Simulation summary

- a-Al2O3/a-InGaZnO4 stack, O vacancy (charge +2; 0.4 Å into the amorphous Al2O3 from the interface; nearest its centre are O at 1.3 Å, In at 2.1 Å and Al at 2.2 Å) in a stack: PBEsol on HSE06 geometries (remark: atoms' shifts narrowly missed their lab check; one small model of the interface; includes a wider rearrangement of the stack; atoms move off their sites) defect-induced initial-state O 1s core-level shift for one atom 1.3 Å from the defect center 0.51 eV, defect-induced initial-state In 3d core-level shift for one atom 2.1 Å from the defect center -0.01 eV, defect-induced initial-state Al 2p core-level shift for one atom 2.2 Å from the defect center 0.43 eV, defect-induced initial-state O 1s core-level shift for one atom 2.3 Å from the defect center 0.70 eV, defect-induced initial-state Al 2p core-level shift for one atom 2.5 Å from the defect center 0.44 eV, defect-induced initial-state In 3d core-level shift for one atom 2.6 Å from the defect center 0.46 eV
- gaseous VI3⁺, doublet, cation of: vanadium triiodide: ωB97X-D3(BJ) stockholder (Hirshfeld) charge on V 0.32 e, Hirshfeld charge per I atom 0.23 e, Hirshfeld atomic spin population of vanadium 1.37, per-atom I Hirshfeld spin population -0.12
- amorphous InGaZnO4 (cooled at 3 K/ps), O atom (bonded to 1 In, 1 Ga and 1 Zn; 3.88 Å from the defect) at an O vacancy holding one H (charge -1; as H on metal; the missing O was bonded to 2 In and 1 Zn; nearest metals In at 1.8 Å, In at 1.8 Å, Zn at 2.0 Å, Ga at 3.0 Å and Ga at 3.4 Å): HSE06 on r2SCAN geometries (remark: such values missed their lab check; a learned potential made the glass; metals trap two of the electrons, and in HSE06 such forms are almost never as stable as charge +1) oxygen-17 quadrupolar coupling C_Q 4.14 MHz
- CuAu-ordered GaAlAs2 (P-4m2), Gd on Ga's site, an ordered alloy, with the pure elements as reservoirs: HSE06 hybrid DFT (remark: the guest's 4f shell is frozen; not checked against measurements) formation energy (EF = Eg/2) -0.36 eV, thermodynamically stable charge state at EF = E_VBM + Eg/2 0.00 e, E_form at the VBM (q = 0) -0.36 eV
- free pair of neutral hydrogen and nitrogen atoms, vs. Ecm, classical scattering on the repulsive part of V(r), lowest state found: scalar-relativistic Hartree-Fock (remark: not checked against measurements) diffusion cross-section Q⁽¹⁾ at E = 100 eV 0.385 Å², diffusion cross-section Q⁽¹⁾ at E = 300 eV 0.144 Å², diffusion cross-section Q⁽¹⁾ at E = 1000 eV 0.0335 Å²
- bare α-Al2O3(0001), ordered monolayer of the carboxylic acid C3H6O2 (R-COOH → RCOO* + H*, R = ethyl, H* on a surface anion): optB88-vdW on rev-vdW-DF2 geometries (remark: not checked against measurements; a small difference, which magnifies errors; at one density or more, a surface atom has sunk, which raises the work function, and another form may be as low) incremental reaction energy per added molecule (2.56 → 3.41 nm⁻², negative if exothermic) -2.7 eV, incremental reaction energy per added molecule (3.41 → 5.11 nm⁻², negative if exothermic) -2.4 eV
- fragmentation of Si(CH3)3(OC(CH3)(CHC(CH3)(O))) adsorbed on Ir(111) into the surface species Si(CH3)3 and 2,4-pentanedionate, acac: acetylacetonate: harmonic transition-state theory on rev-vdW-DF2 (remark: this method missed its lab check on barriers) log₁₀ of the forward rate constant kf (s⁻¹) at 200 °C -0.4, log₁₀ of the forward rate constant kf (s⁻¹) at 300 °C 1.9, log₁₀ of the forward rate constant kf (s⁻¹) at 400 °C 3.5, log10 kb (s⁻¹ per site, unit coverages) at 300 °C 1.0, common logarithm of the reaction probability per molecule striking the surface from the gas at 300 °C -0.3
- diamond cubic Si (Fd-3m), interstitial O next to interstitial O, charge 0, Cs symmetry, local vibrational mode: the highest of 4, an asymmetric Si-O-Si stretch: PBEsol at r2SCAN's lattice harmonic mode frequency ω (64-site supercell, Brillouin zone sampled at one point) 983 cm⁻¹